First-principles data

r2SCAN run on monoclinic MnMo2V6(001) (C2/m, no. 12), 12.6 Å film finished: density of states within about 0.2 eV of the Fermi level = 1.021 states/eV per atom
PBEsol run on Ba2MnSe6Ti, slab model of the (10-10) surface, about 12 Å thick, with S for the outermost Se finished: density of states within about 0.2 eV of the Fermi level = 0.271 states/eV per atom, spin polarisation near the Fermi level = -13.32 %, largest spin moment on one atom = 2.646 μB
r2SCAN+rVV10 run on monoclinic Co2Ge3(010) (C2/c, no. 15), 9.9 Å film finished: density of states within about 0.2 eV of the Fermi level = 0.430 states/eV per atom
r2SCAN run on hexagonal Ba3CrN3(0001) (P63/m, no. 176), 13.5 Å film finished: density of states within about 0.2 eV of the Fermi level = 0.226 states/eV per atom
PBEsol run on tetragonal Pt4RhV5 (P4/mmm, no. 123) finished: density of states within about 0.2 eV of the Fermi level = 0.775 states/eV per atom, shear modulus (Hill average) = 148.2 GPa, Young's modulus (Hill average) = 375.4 GPa, elastic constant C11 = 560.6 GPa, elastic constant C12 = 83.77 GPa, elastic constant C13 = 168.6 GPa
mBEEF run on tetragonal AlY4Zn(101) (P4/mmm, no. 123), 10.1 Å film finished: density of states within about 0.2 eV of the Fermi level = 1.171 states/eV per atom
LDA run on tetragonal Al5Fe3(110) (P4/mmm, no. 123), 10.4 Å film finished: density of states within about 0.2 eV of the Fermi level = 0.698 states/eV per atom, spin polarisation near the Fermi level = -54.84 %, largest spin moment on one atom = 1.571 μB
HSE06 run on hexagonal Al3Pd2PtZr3(10-10) (P-62m, no. 189), 6.0 Å film finished: density of states within about 0.2 eV of the Fermi level = 0.474 states/eV per atom
PBEsol run on tetragonal BaGe2Sn2(100) (I4/mmm, no. 139), 9.8 Å film (remark: doubtful) finished: density of states within about 0.2 eV of the Fermi level = 0.444 states/eV per atom
LDA run on monoclinic Ca2IN2(010) (C2/c, no. 15), 6.1 Å film finished: density of states within about 0.2 eV of the Fermi level = 0.343 states/eV per atom
HSE06 run on PtB, (11-20) film, about 9 Å thick, with Ag for the outermost Pt finished: density of states within about 0.2 eV of the Fermi level = 0.132 states/eV per atom
r2SCAN run on hexagonal AgAlGa3(10-10) (P63mc, no. 186), 7.7 Å film finished: density of states within about 0.2 eV of the Fermi level = 0.327 states/eV per atom